First-principles data

## SiSn (Pmma), -3% uniaxial strain along [010], other dimensions held
MACE-MPA-0 (machine-learned potential) results
frequency of the lowest Γ-point optical mode (negative values denote imaginary frequencies): 65.19 1/cm

## SbOBr3 (C2/m)
r2SCAN+D3(BJ) results
frequency of the lowest Γ-point optical mode (negative values denote imaginary frequencies): -49.05 1/cm

## Cd2SeTe (P3m1, no. 156), (0001) plane strained biaxially by +1.5%
DFT (PBE) results
frequency of the lowest Γ-point optical mode (negative values denote imaginary frequencies): 30.18 1/cm

## ReGe2 (I4/mmm, no. 139)
r2SCAN meta-GGA results
frequency of the lowest Γ-point optical mode (negative values denote imaginary frequencies): 152.3 1/cm